{"compound": "heavily doped BAs (F-43m) with 1.56% substitution of As by Te ([Te] = 5.7×10²⁰ cm⁻³)", "system": "periodic array of neutral dopants, at the undoped r2SCAN lattice, no spin-orbit coupling", "method": "LAK on r2SCAN geometries", "remark": "the same calculation in HSE06 missed its lab check", "Fermi level with the valence band maximum set to zero [eV]": 1.863, "optical effective mass of electrons m*_opt [m₀]": 0.340, "intraband plasma frequency [eV]": 1.52}
{"compound": "GaN (space group P63mc) with 1.39% Zr occupancy of the Ga sites (6.1×10²⁰ Zr atoms per cm³)", "system": "periodic array of neutral dopants, at the undoped r2SCAN lattice, no spin-orbit coupling", "method": "LAK on r2SCAN geometries", "remark": "the same calculation in HSE06 missed its lab check", "Fermi level with the valence band maximum set to zero [eV]": 3.647, "blue shift of the absorption edge [eV]": 1.069, "optical effective mass of electrons m*_opt [m₀]": 0.381, "intraband plasma frequency [eV]": 1.49}